DFT results

Calculations on the reaction Ru(Me-amd)2(CO)2(g) + 2/5 (CH3)3CNH2(g) → Ru(s) + 16/5 CH3NHCHCH2(g) + 2 CO(g) + 3/5 N2(g) (Me-amd: N,N'-dimethylacetamidinate) with r2SCAN+rVV10//rev-vdW-DF2 (remark: this method missed its lab check, putting depositions too far uphill) yield an electronic reaction energy of 4.21 eV, a reaction free energy with each gas at 1 bar (200 °C) of 0.81 eV, a reaction free energy with each gas at 1 bar (300 °C) of 0.16 eV and a reaction free energy with each gas at 1 bar (400 °C) of -0.49 eV. Calculations on the reaction MoHCp(CO)3(g) + 5 H2O(g) → Mo(s) + 8 CO(g) + 8 H2(g) with rev-vdW-DF2 (remark: this method missed its lab check, putting depositions too far uphill) yield an electronic reaction energy of 10.63 eV, a reaction free energy with each gas at 1 bar (200 °C) of 2.43 eV, a reaction free energy with each gas at 1 bar (300 °C) of 1.09 eV and a reaction free energy with each gas at 1 bar (400 °C) of -0.26 eV. With rev-vdW-DF2, we obtain for the reaction RhH(PF3)4(g) + 1/2 Si2H6(g) → RhSi(s) + 4 PF3(g) + 2 H2(g) (remark: this method missed its lab check, putting depositions too far uphill) an electronic reaction energy of 0.04 eV, a reaction free energy with each gas at 1 bar (200 °C) of -3.27 eV, a reaction free energy with each gas at 1 bar (300 °C) of -3.88 eV and a reaction free energy with each gas at 1 bar (400 °C) of -4.50 eV. Calculations on the reaction Rh(CH2CHCH2)(CO)2(g) + 17/2 O3(g) → Rh(s) + 3 CO2(g) + 2 CO(g) + 17/2 O2(g) + 5/2 H2O(g) with RPBE//rev-vdW-DF2 (remark: this method missed its lab check, putting depositions too far uphill) yield an electronic reaction energy of -28.87 eV, a reaction free energy with each gas at 1 bar (200 °C) of -33.12 eV, a reaction free energy with each gas at 1 bar (300 °C) of -34.02 eV and a reaction free energy with each gas at 1 bar (400 °C) of -34.90 eV. With optB88-vdW//rev-vdW-DF2, we obtain for the reaction IrH(PF3)4(g) + 23/3 NH3(g) → Ir(s) + 23/6 N2(g) + 4 PH3(g) + 12 HF(g) (remark: this method missed its lab check, putting depositions too far uphill) an electronic reaction energy of 14.07 eV, a reaction free energy with each gas at 1 bar (200 °C) of 4.68 eV, a reaction free energy with each gas at 1 bar (300 °C) of 3.06 eV and a reaction free energy with each gas at 1 bar (400 °C) of 1.42 eV. Calculations on Ni(CH2CHCH2)2(g) + 2 SiH3N(CH3)2(g) → NiSi2(s) + 2 CH3CHCH2(g) + 2 CH3NCH2(g) + 3 H2(g) with rev-vdW-DF2 (remark: this method missed its lab check, putting depositions too far uphill) yield an electronic reaction energy of -0.11 eV, a reaction free energy with each gas at 1 bar (200 °C) of -2.92 eV, a reaction free energy with each gas at 1 bar (300 °C) of -3.44 eV and a reaction free energy with each gas at 1 bar (400 °C) of -3.97 eV.